| formula | case | functional | remark | result |
|---|---|---|---|---|
| reaction NiCp2* → Ni(Cp)* + (Cp)* on Ni/Si-terminated NiSi(111) precovered with 3.9 I per nm² | A = 1.54 nm² | rev-vdW-DF2 | the layer rearranges into a higher form than its reference, and a lower one may exist; DFT didn't follow the whole path | breaking Ni-C bond distance at the TS 2.52 Å; transition-state imaginary-mode wavenumber with immobile slab atoms, sign dropped 180 1/cm; net charge on the adsorbate at the saddle point (Bader partitioning) -0.74 e; ΔE_ZPE‡ for the forward reaction -0.05 eV |
| reaction Ni(tmeda)(CH3)Cl* → Ni(tmeda)Cl* + CH3* on Al-terminated NiAl(100) | tmeda: tetramethylethylenediamine | rev-vdW-DF2 | the saddle has no imaginary mode on a rigid slab | breaking Ni-C bond distance at the TS 3.35 Å; net charge on the adsorbate at the saddle point (Bader partitioning) -2.30 e; ΔE_ZPE‡ for the forward reaction -0.02 eV |